Calculated properties

Au3Fe2 (I4/mmm) by EAM (force field) (remark: without LO-TO splitting) => maximum zone-center phonon frequency (no LO-TO splitting) 200 cm⁻¹
Cd2STe (P3m1), P3m1 order with 25% unlike pairs by r2SCAN meta-GGA => V/N 30.1 Å3/atom
Ge-IV, -1.5% biaxial strain in the (110) plane by r2SCAN meta-GGA => electronic density of states near the Fermi level (within about 0.2 eV) 0.134 states/eV per atom, strain energy Es 4.952 meV per atom, average in-plane stress (σxx + σyy)/2 (tensile > 0) -2.352 GPa
AlBN2 (P3m1), -0.8% biaxial strain in the (0001) plane by SCAN => V/N 8.1 Å3/atom
Gd4Ir6RhGe6 (Im-3m) by PBE+U => maximum local spin moment 6.880 μB
InGa2AlO6 (R3), +1% biaxial strain in the (0001) plane by DFT (PBE) => unit cell dimension a 5.195 Å, unit cell dimension c 13.56 Å, density ρ 5.932 g/cm³, average distance from each atom to its closest neighbor 1.964 Å, minimum first-shell distance around O 1.923 Å, maximum distance from O to its first-shell neighbors 2.301 Å
Mn3Sn (P63/mmc) by DFT (PBEsol) => unit cell dimension a 5.366 Å, unit cell dimension c 4.248 Å, density ρ 8.888 g/cm³, average distance from each atom to its closest neighbor 2.494 Å
O6PbSnSrTi (I-4), -0.75% biaxial strain in the (100) plane by DFT-LDA => hole effective mass mh* harmonically averaged over directions 1.308 m_e, strain energy Es 1.606 meV per atom, average in-plane stress (σxx + σyy)/2 (tensile > 0) -2.603 GPa
BCsMo2O8 (P-3m1) by DFT (PBE) => calculated Eg^dir 3.489 eV
ordered Si0.5Sn0.5 (P63mc), +2% uniaxial strain along [1-100] by PET-MAD-S 1.6 (machine-learned potential) => min. optical phonon freq. at Γ (imag. as negative) 52.80 cm⁻¹
CuAu-ordered AlInAs2 (P-4m2), +1.2% biaxial strain in the (001) plane by MACE-MPA-0 (machine-learned potential) => V/N 26.5 Å3/atom
ordered InGa0.5Al0.5O3 (P-6m2), -1.5% biaxial strain in the (0001) plane by DFT (PBE) => unit cell dimension a 3.279 Å, unit cell dimension c 12.28 Å, density ρ 6.132 g/cm³, average distance from each atom to its closest neighbor 1.980 Å, minimum first-shell distance around Ga 1.893 Å, maximum distance from Ga to its first-shell neighbors 2.016 Å
C3N5Ta8 (Pmm2), Pmm2 order with 46% unlike pairs by MACE-MPA-0 (machine-learned potential) => V/N 11.1 Å3/atom
Ge2BiGaTe5 (P3m1) by rev-vdW-DF2 => V/N 29.0 Å3/atom
Cd3Se2Te (P-3m1) by DFT (PBE) => electronic density of states near the Fermi level (within about 0.2 eV) 0.235 states/eV per atom
ordered W0.5Mo0.5O3 (P21), +2.25% uniaxial strain along [100], other dimensions held by r2SCAN meta-GGA (remark: doubtful) => hole effective mass mh* harmonically averaged over directions 2.079 m_e
ordered Hf0.5Zr0.5N (P4/nmm), -2.4% biaxial strain in the (110) plane by DFT (PBEsol) => electronic density of states near the Fermi level (within about 0.4 eV) 0.291 states/eV per atom, strain energy Es 30.18 meV per atom, average in-plane stress (σxx + σyy)/2 (tensile > 0) -18.54 GPa
CoMn2O6Re (P-1) by PBE+U => heat of formation -1.85 eV per atom
Ge3Si2Sn (P3m1), -0.5% uniaxial strain along [0001] by GFN1-xTB (tight binding) => V/N 24.5 Å3/atom
wurtzite ZnSe (P63mc), +1% uniaxial strain along [0001] by DFT (PBEsol) => strain energy Es 0.596 meV per atom, uniaxial stress σ (positive in tension) 1.095 GPa
CoTi (R-3m) by DFT (PBEsol) => average electron speed at the Fermi level 3.698 10⁵ m/s, ΔE relative to the CsCl-type structure 324.1 meV per atom
Li2Nb4O11 (C2/m) by PBE+D3(BJ) (remark: doubtful) => hole effective mass mh* harmonically averaged over directions 2.382 m_e
ordered Ta0.5Nb0.5SbO5 (Pm), -2.4% biaxial strain in the (001) plane by DFT (PBEsol) => maximum distance from Nb to its first-shell neighbors 2.153 Å, out-of-plane strain normal to (001) 0.981 %
HfNb2Si4Ta (Pmmm) by DFT (PBE) => heat of formation -0.34 eV per atom
AlO4Ta (P-1), P-1 order with 53% unlike pairs by MACE-MPA-0 (machine-learned potential) => heat of formation -3.07 eV per atom
rock-salt YBi (Fm-3m) by MACE-MPA-0 (machine-learned potential) (remark: without LO-TO splitting) => maximum zone-center phonon frequency (no LO-TO splitting) 127 cm⁻¹
AsCKO (R3m) by HSE06@PBE => calculated Eg^dir 3.987 eV
C8Ta7Zr (I4/mmm), -2.4% biaxial strain in the (001) plane by MACE-MPA-0 (machine-learned potential) => strain energy Es 35.97 meV per atom, average in-plane stress (σxx + σyy)/2 (tensile > 0) -22.25 GPa
CuPt-ordered InAs0.5Sb0.5 by r2SCAN meta-GGA => arithmetic mean of the Voigt and Reuss shear moduli 24.60 GPa, Young's modulus E in the Hill approximation 63.19 GPa, C11 85.94 GPa, C12 32.46 GPa, C13 27.25 GPa, C33 94.05 GPa
AuIn (Cmmm) by r2SCAN meta-GGA => electronic density of states near the Fermi level (within about 0.2 eV) 0.379 states/eV per atom, average electron speed at the Fermi level 9.613 10⁵ m/s
GaGeSbTe4, nanosheet by MACE-MPA-0 (machine-learned potential) => heat of formation -0.16 eV per atom
ordered Mg0.5Cd0.25Zn0.25S (P3m1) by PET-OMAD-S+D3(BJ) (machine-learned potential) => heat of formation -1.12 eV per atom